DFT results

[r2SCAN] NiAs-type CrTe: 11 component of the elastic stiffness tensor in Voigt notation = 90.7 GPa, 12 component of the elastic stiffness tensor in Voigt notation = 59.9 GPa, 13 component of the elastic stiffness tensor in Voigt notation = 47.3 GPa, 33 component of the elastic stiffness tensor in Voigt notation = 98.3 GPa, 44 component of the elastic stiffness tensor in Voigt notation = 23.0 GPa
[r2SCAN] cubic Laves phase Mg2La: formation enthalpy = -0.15 eV/atom
[r2SCAN] Ni6La12Ca (Im-3): bulk modulus = 32.1 GPa
[r2SCAN+rVV10] C9H10N4S2 (P-1): 11 component of the elastic stiffness tensor in Voigt notation = 16.9 GPa, 12 component of the elastic stiffness tensor in Voigt notation = 7.0 GPa, 13 component of the elastic stiffness tensor in Voigt notation = 5.1 GPa, 22 component of the elastic stiffness tensor in Voigt notation = 21.2 GPa, 23 component of the elastic stiffness tensor in Voigt notation = 13.2 GPa, 33 component of the elastic stiffness tensor in Voigt notation = 18.4 GPa
[r2SCAN+rVV10] NiGe4 (P4/mmm): crystallographic density D_x = 6.86 g cm⁻³
[r2SCAN+rVV10] ScCs6S4 (P63mc): mean net atomic charge of Cs from Bader analysis = 0.69 e, mean net atomic charge of Sc from Bader analysis = 1.77 e, mean net atomic charge of S from Bader analysis = -1.44 e
[r2SCAN+U] Cr2InF6 (C2): modulus of rigidity (G) = 11.6 GPa, tensile modulus = 31.1 GPa, Poisson's ratio = 0.34, crystallographic density D_x = 3.69 g cm⁻³, bulk modulus = 29.6 GPa, A_U = 0.82
[r2SCAN] InAu5Sr12 (Immm): Drude plasma frequency = 1.50 eV, root mean square (RMS) electron velocity on the Fermi surface = 2.12 ×10⁵ m/s, ρλ = 52.0 ×10⁻¹⁶ Ω m², minimum plasma frequency = 1.28 eV, highest plasma frequency ω_p in any direction = 1.71 eV, resistivity–mean free path product along the best axis = 44.3 ×10⁻¹⁶ Ω m²